Q: What does transition-state theory on ωB97M-V//PBE0-D3(BJ) give for the gas-phase reaction TeH(NHtBu) → Te + tBuNH2 (remark: not checked against measurements; the products need a change of spin)?
A: The log10 of the high-pressure rate constant in s⁻¹ (200 °C) is -3.3, the log10 of the high-pressure rate constant in s⁻¹ (300 °C) is -0.5 and the log10 of the high-pressure rate constant in s⁻¹ (400 °C) is 1.6.

Q: What does r2SCAN-D4/SMD//B3LYP-D4 give for aqueous-phase scission of the silicon–oxygen bond in SiF3-OSi(OSiH3)3 (a molecular model for SiO2) by H3PO4 (extra explicit waters: 3, etchant: 1 M, mechanism: associative) (remark: this method missed its lab check)?
A: The Gibbs energy of the reactant complex relative to the separated reactants (25 °C) is 14.2 kJ/mol, the Gibbs energy of the first intermediate relative to the separated reactants (adduct, 25 °C) is 7.6 kJ/mol, the Gibbs energy of the second intermediate relative to the separated reactants (adduct, 25 °C) is 34.4 kJ/mol, the Gibbs energy of the third transition state relative to the separated reactants (Si-O breaks, 25 °C) is 43.0 kJ/mol and the Gibbs energy of the product complex relative to the separated reactants (25 °C) is 21.3 kJ/mol.

Task: estimate the HSE06 result for the Si self-interstitial (Si_i) in zinc-blende silicon carbide (lowest-energy configuration for each charge state) (remark: not checked against measurements).
Answer: lowest principal value of the elastic dipole (positive if it expands the crystal) (charge +3, Fermi level at the valence band top) 11.6 eV, middle principal value of the elastic dipole (positive if it expands the crystal) (charge +3, Fermi level at the valence band top) 13.1 eV and highest principal value of the elastic dipole (positive if it expands the crystal) (charge +3, Fermi level at the valence band top) 13.1 eV

Q: What does ωB97M-V/SMD//B3LYP-D4 give for the aqueous species SiF3–CH2CH2SiH3 (unreacted, with the bond to be attacked shown as a dash)?
A: The Si-C Wiberg bond order (bond to the leaving group) is 0.82, the intrinsic atomic orbital charge on the central Si is 2.04 e, the intrinsic atomic orbital charge on the leaving C is -0.77 e, the HOMO energy is -10.532 eV and the LUMO energy (may be a diffuse state) is 0.855 eV.

Task: estimate the LC-ωPBE-D3(BJ)/SMD//B3LYP-D4 result for aqueous-phase Si–H scission of Si(OH)3-H by the OH⁻ ion (extra explicit waters: 3, etchant: 1 M, mechanism: associative) (remark: this method missed its lab check).
Answer: Gibbs energy of the product complex relative to the separated reactants (25 °C) -89.4 kJ/mol

Task: estimate the DD-RSH-CAM result for interstitial Cu in wurtzite InN in P63mc (remark: an unsure finite-size correction; a lower state may be missing; less sure for a partly filled d or f shell; a charge may not be stable; this method missed its lab check).
Answer: transition level above valence band (+2/+1) 0.29 eV and transition level below conduction band (+2/+1) 0.39 eV

Q: What does a collision-limit estimate on PBE0-D3(BJ) give for the gas-phase reaction Zr(NEt2)(OMe)3 → Zr(NEt2)(OMe)2 + OMe (remark: not checked against measurements)?
A: The log10 of an upper bound on the high-pressure rate constant in s⁻¹ (200 °C) is -30.1, the log10 of an upper bound on the high-pressure rate constant in s⁻¹ (300 °C) is -21.4 and the log10 of an upper bound on the high-pressure rate constant in s⁻¹ (400 °C) is -15.3.

Task: estimate the r2SCAN + spin-orbit coupling + Boltzmann transport with a constant mean free path result for YCuSi in P63/mmc (r2SCAN structure) (remark: not checked against measurements).
Answer: transverse orbital magnetoresistance Δρ/ρ (averaged over three axes, with field times mean free path at 100 T nm) 3.4 %, transverse orbital magnetoresistance Δρ/ρ (averaged over three axes, with field times mean free path at 1000 T nm) 86 %, longitudinal orbital magnetoresistance Δρ/ρ (averaged over three axes, with field times mean free path at 100 T nm) 0.32 % and longitudinal orbital magnetoresistance Δρ/ρ (averaged over three axes, with field times mean free path at 1000 T nm) 5.0 %

Q: What does RPBE//rev-vdW-DF2 give for the surface reaction cyclo[CH2CH2CH2CHCH](ads) → cyclo[CH2CH2CHCHCH](ads) + H(ads) on NiAl(110) with mixed Al/Ni termination (remark: the reactant is unbound in this method, so this means little)?
A: The activation barrier from the adsorbed reactant is 1.50 eV.

Task: estimate the optB86b-vdW on r2SCAN geometries result for vacancy-assisted Ni migration in diniobium nitride in P-31m, no. 162 (Nb-substitutional, in a pair with V_Nb, rich limits at Δμi = 0 or zero vacancy formation energy, whichever is reached first, without other compounds) (remark: the same calculation in r2SCAN missed its lab check; diffusion in real samples may be far faster).
Answer: activation energy of diffusion with equilibrium vacancies (Nb-rich) 5.58 eV and activation energy of diffusion with equilibrium vacancies (N-rich) 4.01 eV

Task: estimate the RPBE//r2SCAN+rVV10 result for the reaction O(g) → O(surface) on O/ML-MoS2 at 8.6 O per nm² (A = 1.40 nm² per surface cell) (remark: not checked against measurements; a rebuilt layer, which a real surface needn't reach).
Answer: mean reaction energy (from zero up to this coverage) -3.80 eV

Q: What does optB88-vdW//rev-vdW-DF2 give for the reaction AlH2(acac)* → AlH2* + acac* on Al/Sc-terminated Al3Sc(111) (acac: acetylacetonate) (remark: the same calculation in rev-vdW-DF2 missed its lab check)?
A: The activation barrier from the adsorbed reactant is 0.33 eV and the energy of the transition state relative to the gas-phase reactant is -1.51 eV.

Task: estimate the r2SCAN+rVV10 result for the reaction AlMe2(OiPr) → AlC4H10O* + CH3* (AlMe2(OiPr) = isopropoxodimethylaluminium) on a-SiO2 (4.1 OH/nm²) (slab cell with a surface area of 1.45 nm²) (remark: this method missed its lab check on barriers; one patch of a glass that a learned potential made; the slab has a lower form).
Answer: transition-state energy (relative to the separated reactants) 1.76 eV

Q: What does r²SCAN give for an O atom (bonded to 1 Ga and 2 Zn; 2.77 Å from the defect) at interstitial H (charge -1; as H on metal; nearest metals Zn at 1.7 Å, Zn at 1.7 Å, Zn at 2.7 Å, In at 2.9 Å and Zn at 3.0 Å) in amorphous In-Ga-Zn-O (In:Ga:Zn = 1:1:2) (remark: not checked against measurements; a learned potential made the glass; usually not the lowest form at this charge; without the cell's charged background, about 0.2 eV higher per unit of positive charge; with the core hole its sign may differ)?
A: The initial-state O 1s binding-energy shift (relative to its element's mean in the defect-free film) is -0.54 eV and the initial-state O 1s binding-energy shift (relative to the same atom without the defect) is -0.18 eV.

Task: estimate the r2SCAN+rVV10//rev-vdW-DF2 result for the reaction CH2NH2* → CH2NH* + H* on Ru(0001) (remark: the same calculation in rev-vdW-DF2 missed its lab check).
Answer: activation barrier from the adsorbed reactant 1.15 eV

Q: What does r2SCAN-D4//ωB97X-D3(BJ) give for gaseous ZnMe(hfac) (name: (hexafluoroacetylacetonato)(methyl)zinc) (remark: not checked against measurements)?
A: The vertical ionization energy is 9.73 eV, the adiabatic ionization energy is 9.51 eV, the vertical electron affinity is 1.28 eV, the adiabatic electron affinity is 1.88 eV and the anion vertical detachment energy is 2.20 eV.

Q: What does one-shot HSE06 on r2SCAN+rVV10 orbitals and geometries give for a free-standing (-111) film of 3 cation layers cut from monoclinic (P21/c) ZrO2 (with 4 H2O taken up on each face per 44 Å² cell) (remark: not checked against measurements; some molecules are loosely bound and turn easily; sensitive to the arrangement of H)?
A: The change in ionisation energy from the bare film (from the bulk band edge, mean of both faces) is -1.05 eV.

Task: estimate the ωB97X-D3(BJ) result for gaseous TiF3(OH)⁻ (doublet, anion of: trifluoro(hydroxo)titanium).
Answer: Hirshfeld charge on the Ti atom 0.44 e, Hirshfeld charge on each F atom -0.37 e, Hirshfeld charge on the hydroxo ligand -0.33 e, Hirshfeld spin population on the Ti atom 0.90, Hirshfeld spin population on each F atom 0.03 and Hirshfeld spin population on the hydroxo ligand 0.03

Q: What does HISS give for oxygen-vacancy–sulfur complex near the interface of an amorphous Al2O3 film on amorphous InGaZnO4 (0.6 angstroms inside the Al2O3 (amorphous) from interface 1) (remark: one site in one model; not checked against measurements)?
A: The binding energy (positive if bound) relative to a free S atom (charge 0 before and after) is 5.56 eV.

Task: estimate the HSE06 ΔSCF on r2SCAN geometries result for an In atom (with a share of the trapped electrons; neighbours O at 2.15, 2.16, 2.19 and 2.20 Å; nearest metal Ga at 2.92 Å; 4.7 Å from the defect) at an O vacancy holding one H (charge -1; as H on metal; the missing O was bonded to 2 Ga and 1 Zn; nearest metals Ga at 1.9 Å, Zn at 2.5 Å, Ga at 2.9 Å, Ga at 3.1 Å and In at 3.6 Å) in non-crystalline InGaZnO4 (remark: not checked against measurements; a learned potential made the glass; metals trap two of the electrons, and in HSE06 such forms are almost never as stable as charge +1; includes a lasting rearrangement of the glass; without the cell's charged background, about 0.2 eV higher per unit of positive charge).
Answer: core-level In 3d binding-energy shift (relative to its element's mean in the defect-free film) -0.22 eV

Task: estimate the transition-state theory on rev-vdW-DF2//r2SCAN+rVV10 result for the reaction RuCp2 → C10H9Ru* + H* (by C-H scission, on the surface's metal atoms; RuCp2 = bis(cyclopentadienyl)ruthenium) at a full inhibitor layer of pyridine (bound by pyridine → C5H4N* + ½ H2; 4.5 per nm²) on bare TiN(100) surface (1.78 nm² supercell, gas pressure 10 Pa) (remark: not checked against measurements; from a constrained structure, not a true saddle; other bonds change too; with estimated vibrations).
Answer: log10 of the rate constant of the reaction from the adsorbed state in s⁻¹ (250 °C) -31.7

Task: estimate the r2SCAN+rVV10//rev-vdW-DF2 result for the reaction COOH* → CO2* + H* on Co/Si-terminated CoSi2(110) (remark: not checked against measurements).
Answer: reaction energy (each species adsorbed separately) -0.24 eV

Task: estimate the r²SCAN result for S on Ge's site next to interstitial O in diamond-cubic Ge in Fd-3m (at the measured lattice, charge +2) (remark: such values missed their lab check; one k-point can split like atoms by about 0.3 eV).
Answer: initial-state Ge 2p binding-energy shift from the perfect crystal (one atom 1.6 Å from the defect's centre) 1.01 eV, initial-state Ge 2p binding-energy shift from the perfect crystal (mean over 2 atoms 2.8 Å from the defect's centre) 1.26 eV, initial-state Ge 2p binding-energy shift from the perfect crystal (one atom 3.2 Å from the defect's centre) 0.26 eV, initial-state Ge 2p binding-energy shift from the perfect crystal (one atom 3.5 Å from the defect's centre) 0.42 eV, initial-state Ge 2p binding-energy shift from the perfect crystal (one atom 3.6 Å from the defect's centre, the 3rd highest in value of 3 sorts there) 0.43 eV and initial-state Ge 2p binding-energy shift from the perfect crystal (mean over 2 atoms 3.6 Å from the defect's centre, the 2nd highest in value of 3 sorts there) 0.50 eV

Task: estimate the HSE06 result for an As dangling bond (backed by one Al, one Ga and one In) near the interface of Al2O3 on As-terminated In0.5Ga0.5As(001) (1.0 Å into the In0.5Ga0.5As from interface 2, the lower As-terminated (001) face of In0.5Ga0.5As against Al2O3, total charge 0, reaction: As-H → bare As + H in a nearby bond) (remark: one path at one site in one model; the bonds that change differ from those named; an end point may not be fully relaxed; the path dips below its end; the products have a lower arrangement; not checked against measurements).
Answer: reaction energy (final less initial state) 0.65 eV